At the r²SCAN+rVV10 level, Ba8AuP5 (I-4, #82) shows a calculated lowest direct bandgap including spin-orbit interaction of 1.03 eV. At the r²SCAN+rVV10 level, Cs3TlTe4 (Immm, #71) shows a calculated lowest direct bandgap including spin-orbit interaction of 0.39 eV. According to r²SCAN+rVV10, LiY2AgTe4 (P2/m) has a calculated lowest direct bandgap including spin-orbit interaction of 1.15 eV. At the r2SCAN level, K5TlMo4O16 (P2/m) shows a calculated lowest direct bandgap including spin-orbit interaction of 2.78 eV. According to r2SCAN, wadeite-type K2HfSi3O9 has a calculated lowest direct bandgap including spin-orbit interaction of 5.77 eV. At the r²SCAN+rVV10 level, CsRb2BiCl6 (P21/c, #14) shows a calculated lowest direct bandgap including spin-orbit interaction of 3.35 eV. According to r2SCAN, Tl2CeCu2S4 (C2/m, #12) has a calculated lowest direct bandgap including spin-orbit interaction of 0.42 eV. At the r2SCAN level, Sr3CaSn4O12 (Pm, #6) shows a calculated lowest direct bandgap including spin-orbit interaction of 2.84 eV. At the r2SCAN level, IrSbS (Pbca, #61) shows a calculated lowest direct bandgap including spin-orbit interaction of 1.50 eV. At the r2SCAN level, MgZrTeO6 (P-31c, #163) shows a calculated lowest direct bandgap including spin-orbit interaction of 3.66 eV. At the r²SCAN+rVV10 level, Hg2Ga2IBr (Pmc21, #26) shows a calculated lowest direct bandgap including spin-orbit interaction of 0.78 eV. At the r²SCAN+rVV10 level, RbLaSiTe4 (P21/m) shows a calculated lowest direct bandgap including spin-orbit interaction of 1.27 eV. At the r²SCAN+rVV10 level, NaTlCa2I6 (R3, #146) shows a calculated lowest direct bandgap including spin-orbit interaction of 3.55 eV. According to r2SCAN, potassium hexafluorotantalate(V) (Fm-3m, #225) has a calculated lowest direct bandgap including spin-orbit interaction of 7.10 eV. At the r2SCAN level, TlGeAsO6 (P312, #149) shows a calculated lowest direct bandgap including spin-orbit interaction of 1.59 eV. At the r2SCAN level, PdTeO4 (C2/c, #15) shows a calculated lowest direct bandgap including spin-orbit interaction of 1.28 eV.